When the KMnVF₆ (11-20) surface [P312, no. 149] (slab thickness = 5.5 Å) is calculated with PBEsol, the ionization potential is 3.9 eV.
When a Bi-on-Ta substitution (Bi_Ta) (next to 6 S) in TaWS₃Se [P1, no. 1] (substitution level 1/4) is calculated with r2SCAN+D3(BJ), the density of states within about 0.4 eV of the Fermi level is 0.356 states/eV per atom.
We ran r2SCAN on the AgAs₂ (0 0 1) surface [P2₁/c, no. 14] (slab thickness = 15.4 Å) and found that its mean distance to the nearest neighbour is 2.447 Å, its distance between the film's outermost nuclei is 14.88 Å and its shortest distance between two atoms is 2.272 Å.
We ran r2SCAN on a Cu-on-Co substitution (Cu_Co) in ZrCoZn₄ [Pmma, no. 51] (12.5% Cu substitution) and found that its density of states within about 0.4 eV of the Fermi level is 0.469 states/eV per atom.
We ran r2SCAN on the (010) surface of Ga2SSeTe [Cm] (7.8 Å film) and found that its electron affinity is 3.8 eV.
When the CuP₂ (0 0 1) surface [P2₁/c, no. 14] (slab thickness = 3.4 Å) is calculated with PBEsol+D3(BJ), the work function is 5.3 eV.
When the (100) surface of Ni3Cu2Ga [Cmmm] (11.0 Å film) is calculated with BEEF-vdW, the density of states within about 0.2 eV of the Fermi level is 0.582 states/eV per atom.
When Ag₂SiS₃ [Cmc2₁, no. 36] is calculated with PET-OMAD-S (machine-learned potential), the elastic Debye temperature is 234.8 K.